Relaxed structures from a DFT study of CHOH adsorbed on Rh(211) precovered with 5.6 Cl per nm²

They can include metastable forms and reference structures, such as a clean host or a free molecule. Learned potentials proposed many of the starting structures, and made any amorphous part.

A slab (CCl6H2ORh72), relaxed in rev-vdW-DF2 with the first 36 atoms held:
82
Lattice="10.4379 0 0 -2.0876 10.227 0 0 0 25" pbc="T T F"
Rh 9.394 0.852 6
Rh 7.307 2.557 6
Rh 5.219 4.261 6
Rh 3.131 5.966 6
Rh 1.044 7.67 6
Rh -1.044 9.375 6
Rh 3.479 0 6.778
Rh 1.392 1.704 6.778
Rh -0.696 3.409 6.778
Rh 7.654 5.114 6.778
Rh 5.567 6.818 6.778
Rh 3.479 8.523 6.778
Rh 5.915 0.852 7.556
Rh 3.827 2.557 7.556
Rh 1.74 4.261 7.556
Rh -0.348 5.966 7.556
Rh 8.002 7.67 7.556
Rh 5.915 9.375 7.556
Rh 0 0 8.334
Rh 8.35 1.704 8.334
Rh 6.263 3.409 8.334
Rh 4.175 5.114 8.334
Rh 2.088 6.818 8.334
Rh 0 8.523 8.334
Rh 2.436 0.852 9.112
Rh 0.348 2.557 9.112
Rh 8.698 4.261 9.112
Rh 6.611 5.966 9.112
Rh 4.523 7.67 9.112
Rh 2.436 9.375 9.112
Rh 6.959 0 9.89
Rh 4.871 1.704 9.89
Rh 2.783 3.409 9.89
Rh 0.696 5.114 9.89
Rh -1.392 6.818 9.89
Rh 6.959 8.523 9.89
Rh 9.392 0.832 10.649
Rh 7.298 2.551 10.634
Rh 5.212 4.247 10.639
Rh 3.12 5.958 10.638
Rh 1.04 7.662 10.632
Rh -1.067 9.371 10.651
Rh 9.725 3.385 11.405
Rh 7.646 5.101 11.45
Rh 5.548 6.797 11.406
Rh 1.37 10.207 11.399
Rh 1.364 1.68 11.477
Rh 3.47 8.51 11.456
Rh 5.917 0.854 12.184
Rh 3.834 2.552 12.203
Rh 1.727 4.274 12.208
Rh -0.325 5.951 12.205
Rh 8.016 7.666 12.193
Rh 5.917 9.381 12.204
Rh 8.355 1.694 12.979
Rh 6.255 3.392 13.004
Rh 4.169 5.104 12.967
Rh 2.074 6.817 12.994
Rh -0.012 8.518 12.962
Rh 0.013 0.018 13.22
Rh 2.442 0.874 13.715
Rh 0.342 2.566 13.737
Rh 8.648 4.238 13.717
Rh 6.599 5.906 13.711
Rh 4.462 7.661 13.723
Rh 2.417 9.32 13.725
Rh 2.858 3.412 14.447
Rh 9.012 6.82 14.423
Rh 4.889 10.22 14.446
Rh 4.916 1.803 14.485
Rh 6.967 8.496 14.475
Rh 0.828 5.272 14.591
C 8.283 9.816 15.264
H -1.213 9.378 15.624
Cl 9.635 3.395 15.716
Cl 5.617 6.879 15.74
Cl 1.355 10.205 15.722
H 9.086 0.86 15.952
O 9.925 0.418 16.223
Cl 6.538 1.453 16.223
Cl 2.543 4.72 16.284
Cl -0.1 6.814 16.29

A slab (CCl6H2ORh72), relaxed in rev-vdW-DF2 with the first 36 atoms held:
82
Lattice="10.4379 0 0 -2.0876 10.227 0 0 0 25" pbc="T T F"
Rh 9.394 0.852 6
Rh 7.307 2.557 6
Rh 5.219 4.261 6
Rh 3.131 5.966 6
Rh 1.044 7.67 6
Rh -1.044 9.375 6
Rh 3.479 0 6.778
Rh 1.392 1.704 6.778
Rh -0.696 3.409 6.778
Rh 7.654 5.114 6.778
Rh 5.567 6.818 6.778
Rh 3.479 8.523 6.778
Rh 5.915 0.852 7.556
Rh 3.827 2.557 7.556
Rh 1.74 4.261 7.556
Rh -0.348 5.966 7.556
Rh 8.002 7.67 7.556
Rh 5.915 9.375 7.556
Rh 0 0 8.334
Rh 8.35 1.704 8.334
Rh 6.263 3.409 8.334
Rh 4.175 5.114 8.334
Rh 2.088 6.818 8.334
Rh 0 8.523 8.334
Rh 2.436 0.852 9.112
Rh 0.348 2.557 9.112
Rh 8.698 4.261 9.112
Rh 6.611 5.966 9.112
Rh 4.523 7.67 9.112
Rh 2.436 9.375 9.112
Rh 6.959 0 9.89
Rh 4.871 1.704 9.89
Rh 2.783 3.409 9.89
Rh 0.696 5.114 9.89
Rh -1.392 6.818 9.89
Rh 6.959 8.523 9.89
Rh 9.388 0.844 10.645
Rh 7.294 2.546 10.641
Rh 5.202 4.247 10.648
Rh 3.13 5.963 10.641
Rh 1.036 7.655 10.646
Rh -1.051 9.365 10.642
Rh 9.721 3.389 11.44
Rh 7.64 5.101 11.396
Rh 3.462 8.509 11.449
Rh 1.385 10.213 11.399
Rh 1.385 1.686 11.451
Rh 5.553 6.796 11.453
Rh 5.924 0.852 12.195
Rh 3.836 2.548 12.233
Rh 1.745 4.284 12.168
Rh -0.352 5.967 12.2
Rh 7.998 7.685 12.193
Rh 5.922 9.387 12.206
Rh 8.335 1.695 12.993
Rh 6.247 3.4 12.986
Rh 4.16 5.104 13.011
Rh 2.082 6.803 13.015
Rh -0.009 8.5 12.989
Rh 8.343 10.222 13.006
Rh 2.403 0.811 13.712
Rh 0.322 2.53 13.715
Rh 8.685 4.231 13.689
Rh 6.581 5.931 13.713
Rh 4.511 7.66 13.721
Rh 2.403 9.332 13.704
Rh 0.685 5.126 14.429
Rh 6.982 0.003 14.477
Rh 2.764 3.368 14.5
Rh -1.298 6.863 14.48
Rh 6.953 8.563 14.496
Rh 4.951 1.917 14.631
H 5.068 4.861 15.628
Cl 7.751 5.106 15.721
Cl 1.35 10.16 15.711
C 4.125 3.232 15.987
Cl 4.958 8.149 16.018
Cl 0.933 3.467 16.11
Cl 8.67 8.495 16.126
Cl 6.751 1.588 16.173
O 4.741 4.342 16.407
H 3.758 2.677 16.868

A slab (CCl6H2ORh72), relaxed in rev-vdW-DF2 with the first 36 atoms held:
82
Lattice="10.4379 0 0 -2.0876 10.227 0 0 0 25" pbc="T T F"
Rh 9.394 0.852 6
Rh 7.307 2.557 6
Rh 5.219 4.261 6
Rh 3.131 5.966 6
Rh 1.044 7.67 6
Rh -1.044 9.375 6
Rh 3.479 0 6.778
Rh 1.392 1.704 6.778
Rh -0.696 3.409 6.778
Rh 7.654 5.114 6.778
Rh 5.567 6.818 6.778
Rh 3.479 8.523 6.778
Rh 5.915 0.852 7.556
Rh 3.827 2.557 7.556
Rh 1.74 4.261 7.556
Rh -0.348 5.966 7.556
Rh 8.002 7.67 7.556
Rh 5.915 9.375 7.556
Rh 0 0 8.334
Rh 8.35 1.704 8.334
Rh 6.263 3.409 8.334
Rh 4.175 5.114 8.334
Rh 2.088 6.818 8.334
Rh 0 8.523 8.334
Rh 2.436 0.852 9.112
Rh 0.348 2.557 9.112
Rh 8.698 4.261 9.112
Rh 6.611 5.966 9.112
Rh 4.523 7.67 9.112
Rh 2.436 9.375 9.112
Rh 6.959 0 9.89
Rh 4.871 1.704 9.89
Rh 2.783 3.409 9.89
Rh 0.696 5.114 9.89
Rh -1.392 6.818 9.89
Rh 6.959 8.523 9.89
Rh 9.392 0.833 10.649
Rh 7.299 2.55 10.636
Rh 5.214 4.249 10.638
Rh 3.118 5.957 10.639
Rh 1.041 7.661 10.63
Rh -1.067 9.371 10.652
Rh 9.727 3.382 11.401
Rh 5.548 6.797 11.406
Rh 1.372 10.205 11.403
Rh 1.37 1.674 11.477
Rh 7.644 5.101 11.453
Rh 3.471 8.513 11.452
Rh 5.899 0.866 12.208
Rh 3.844 2.546 12.207
Rh 1.735 4.264 12.202
Rh -0.342 5.966 12.182
Rh 8.014 7.667 12.2
Rh 5.916 9.383 12.195
Rh 8.351 1.692 12.977
Rh 6.266 3.4 12.999
Rh 4.167 5.106 12.967
Rh 2.067 6.806 13
Rh -0.01 8.523 12.964
Rh 0.012 0.018 13.219
Rh 2.446 0.852 13.734
Rh 0.363 2.565 13.719
Rh 8.648 4.238 13.721
Rh 6.611 5.914 13.72
Rh 4.457 7.647 13.714
Rh 2.417 9.321 13.723
Rh 2.777 3.477 14.448
Rh 9.035 6.821 14.447
Rh 4.891 10.194 14.424
Rh 0.793 5.176 14.487
Rh 6.954 8.506 14.473
Rh 4.999 1.849 14.579
C 8.287 9.8 15.271
H -1.202 9.353 15.601
Cl 9.734 3.418 15.718
Cl 5.616 6.88 15.742
Cl 1.346 10.108 15.718
H 9.093 0.812 16.028
O 9.964 0.402 16.242
Cl 0.142 6.71 16.196
Cl 6.72 1.228 16.326
Cl 4.128 3.413 16.282

A slab (CCl6H2ORh72), relaxed in rev-vdW-DF2 with the first 36 atoms held:
82
Lattice="10.4379 0 0 -2.0876 10.227 0 0 0 25" pbc="T T F"
Rh 9.394 0.852 6
Rh 7.307 2.557 6
Rh 5.219 4.261 6
Rh 3.131 5.966 6
Rh 1.044 7.67 6
Rh -1.044 9.375 6
Rh 3.479 0 6.778
Rh 1.392 1.704 6.778
Rh -0.696 3.409 6.778
Rh 7.654 5.114 6.778
Rh 5.567 6.818 6.778
Rh 3.479 8.523 6.778
Rh 5.915 0.852 7.556
Rh 3.827 2.557 7.556
Rh 1.74 4.261 7.556
Rh -0.348 5.966 7.556
Rh 8.002 7.67 7.556
Rh 5.915 9.375 7.556
Rh 0 0 8.334
Rh 8.35 1.704 8.334
Rh 6.263 3.409 8.334
Rh 4.175 5.114 8.334
Rh 2.088 6.818 8.334
Rh 0 8.523 8.334
Rh 2.436 0.852 9.112
Rh 0.348 2.557 9.112
Rh 8.698 4.261 9.112
Rh 6.611 5.966 9.112
Rh 4.523 7.67 9.112
Rh 2.436 9.375 9.112
Rh 6.959 0 9.89
Rh 4.871 1.704 9.89
Rh 2.783 3.409 9.89
Rh 0.696 5.114 9.89
Rh -1.392 6.818 9.89
Rh 6.959 8.523 9.89
Rh 9.393 0.839 10.649
Rh 7.298 2.548 10.631
Rh 5.204 4.248 10.644
Rh 3.126 5.954 10.642
Rh 1.034 7.658 10.636
Rh -1.063 9.361 10.65
Rh 1.377 1.666 11.444
Rh 9.718 3.397 11.433
Rh 7.645 5.108 11.397
Rh 5.555 6.792 11.449
Rh 1.383 10.209 11.393
Rh 3.464 8.505 11.452
Rh 5.927 0.857 12.196
Rh 3.83 2.558 12.2
Rh 1.736 4.271 12.196
Rh -0.326 5.956 12.213
Rh 8.007 7.678 12.207
Rh 5.916 9.397 12.192
Rh 8.36 1.705 12.997
Rh 6.253 3.385 12.976
Rh 4.172 5.111 13.007
Rh 2.081 6.814 12.99
Rh -0.016 8.508 12.972
Rh 0.021 0.016 13.177
Rh 2.442 0.864 13.701
Rh 0.342 2.589 13.699
Rh 8.684 4.209 13.713
Rh 6.583 5.926 13.7
Rh 4.486 7.65 13.734
Rh 2.406 9.326 13.706
Rh 2.821 3.411 14.438
Rh 4.89 1.812 14.478
Rh 0.748 5.121 14.538
Rh -1.401 6.866 14.465
Rh 6.96 8.522 14.463
Rh 4.877 10.219 14.48
C 8.222 9.957 15.223
Cl 3.477 0.042 15.723
H 9.04 1.116 15.679
Cl 7.61 5.128 15.714
H -1.316 9.526 15.688
O 9.864 0.707 16.041
Cl 5.09 8.242 16.039
Cl 6.578 1.682 16.143
Cl 0.287 6.935 16.081
Cl 1.647 3.829 16.384

A slab (CCl6H2ORh72), relaxed in rev-vdW-DF2 with the first 36 atoms held:
82
Lattice="10.4379 0 0 -2.0876 10.227 0 0 0 25" pbc="T T F"
Rh 9.394 0.852 6
Rh 7.307 2.557 6
Rh 5.219 4.261 6
Rh 3.131 5.966 6
Rh 1.044 7.67 6
Rh -1.044 9.375 6
Rh 3.479 0 6.778
Rh 1.392 1.704 6.778
Rh -0.696 3.409 6.778
Rh 7.654 5.114 6.778
Rh 5.567 6.818 6.778
Rh 3.479 8.523 6.778
Rh 5.915 0.852 7.556
Rh 3.827 2.557 7.556
Rh 1.74 4.261 7.556
Rh -0.348 5.966 7.556
Rh 8.002 7.67 7.556
Rh 5.915 9.375 7.556
Rh 0 0 8.334
Rh 8.35 1.704 8.334
Rh 6.263 3.409 8.334
Rh 4.175 5.114 8.334
Rh 2.088 6.818 8.334
Rh 0 8.523 8.334
Rh 2.436 0.852 9.112
Rh 0.348 2.557 9.112
Rh 8.698 4.261 9.112
Rh 6.611 5.966 9.112
Rh 4.523 7.67 9.112
Rh 2.436 9.375 9.112
Rh 6.959 0 9.89
Rh 4.871 1.704 9.89
Rh 2.783 3.409 9.89
Rh 0.696 5.114 9.89
Rh -1.392 6.818 9.89
Rh 6.959 8.523 9.89
Rh 9.384 0.845 10.64
Rh 7.304 2.546 10.641
Rh 5.207 4.252 10.641
Rh 3.127 5.958 10.644
Rh 1.033 7.663 10.644
Rh -1.051 9.363 10.645
Rh 1.385 1.69 11.4
Rh 7.639 5.093 11.403
Rh 5.559 6.805 11.45
Rh 3.467 8.499 11.445
Rh 1.373 10.215 11.441
Rh 9.729 3.396 11.462
Rh 5.906 0.837 12.192
Rh 3.828 2.556 12.212
Rh 1.744 4.266 12.187
Rh -0.354 5.97 12.212
Rh 8 7.674 12.191
Rh 5.917 9.387 12.222
Rh 10.425 0.007 12.971
Rh 8.357 1.698 13.001
Rh 6.259 3.391 12.972
Rh 4.174 5.098 13.012
Rh 2.082 6.815 12.987
Rh -0.021 8.513 12.999
Rh 2.437 0.834 13.702
Rh 0.312 2.543 13.732
Rh 8.716 4.237 13.718
Rh 6.572 5.931 13.715
Rh 4.514 7.633 13.709
Rh 2.395 9.346 13.759
Rh 4.88 1.747 14.448
Rh 2.868 3.463 14.49
Rh 0.711 5.175 14.467
Rh -1.325 6.848 14.483
Rh 6.986 0.033 14.563
Rh 6.949 8.57 14.556
Cl 1.38 1.636 15.703
Cl 7.638 5.027 15.708
O 4.613 7.747 15.913
C 5.49 8.847 15.883
Cl 1.872 8.822 15.98
Cl 2.27 5.01 16.196
H 3.679 8.037 16.21
Cl 8.658 8.41 16.181
Cl 6.271 1.507 16.294
H 5.735 9.198 16.9

A slab (Cl6Rh72), relaxed in rev-vdW-DF2 with the first 36 atoms held:
78
Lattice="10.4379 0 0 -2.0876 10.227 0 0 0 25" pbc="T T F"
Rh 9.394 0.852 6
Rh 7.307 2.557 6
Rh 5.219 4.261 6
Rh 3.131 5.966 6
Rh 1.044 7.67 6
Rh -1.044 9.375 6
Rh 3.479 0 6.778
Rh 1.392 1.704 6.778
Rh -0.696 3.409 6.778
Rh 7.654 5.114 6.778
Rh 5.567 6.818 6.778
Rh 3.479 8.523 6.778
Rh 5.915 0.852 7.556
Rh 3.827 2.557 7.556
Rh 1.74 4.261 7.556
Rh -0.348 5.966 7.556
Rh 8.002 7.67 7.556
Rh 5.915 9.375 7.556
Rh 0 0 8.334
Rh 8.35 1.704 8.334
Rh 6.263 3.409 8.334
Rh 4.175 5.114 8.334
Rh 2.088 6.818 8.334
Rh 0 8.523 8.334
Rh 2.436 0.852 9.112
Rh 0.348 2.557 9.112
Rh 8.698 4.261 9.112
Rh 6.611 5.966 9.112
Rh 4.523 7.67 9.112
Rh 2.436 9.375 9.112
Rh 6.959 0 9.89
Rh 4.871 1.704 9.89
Rh 2.783 3.409 9.89
Rh 0.696 5.114 9.89
Rh -1.392 6.818 9.89
Rh 6.959 8.523 9.89
Rh 9.389 0.846 10.645
Rh 7.295 2.546 10.642
Rh 5.207 4.249 10.647
Rh 3.126 5.959 10.644
Rh 1.034 7.656 10.647
Rh -1.052 9.362 10.642
Rh 1.391 1.676 11.428
Rh 9.715 3.403 11.428
Rh 7.64 5.104 11.4
Rh 1.386 10.211 11.4
Rh 5.553 6.796 11.452
Rh 3.46 8.505 11.452
Rh 5.924 0.854 12.197
Rh 3.827 2.558 12.212
Rh 1.744 4.267 12.187
Rh -0.347 5.966 12.212
Rh 8.002 7.68 12.197
Rh 5.923 9.385 12.205
Rh 8.35 1.7 13.004
Rh 6.245 3.392 12.991
Rh 4.174 5.111 13.012
Rh 2.085 6.817 13.012
Rh -0.013 8.502 12.991
Rh 8.346 10.226 13.004
Rh 2.395 0.854 13.707
Rh 0.327 2.531 13.685
Rh 8.709 4.222 13.707
Rh 6.577 5.922 13.71
Rh 4.519 7.665 13.725
Rh 2.399 9.333 13.71
Rh 6.999 0.014 14.495
Rh 4.872 1.797 14.489
Rh 2.783 3.417 14.453
Rh 0.703 5.115 14.453
Rh -1.302 6.838 14.489
Rh 6.965 8.565 14.495
Cl 3.44 0.029 15.707
Cl 7.691 5.081 15.707
Cl 4.965 8.211 16.017
Cl 6.569 1.685 16.122
Cl 8.688 8.478 16.122
Cl 1.919 4.481 16.354
